Calculated properties

MoSe2/InSe vdW heterojunction / HSE06 with r²SCAN's spin-orbit shift / calculated lower sheet's gap 2.39 eV / calculated upper sheet's gap 1.79 eV
HfSeS/WSSe vdW heterojunction / HSE06 with r²SCAN's spin-orbit shift / calculated lower sheet's gap 1.90 eV / calculated upper sheet's gap 1.41 eV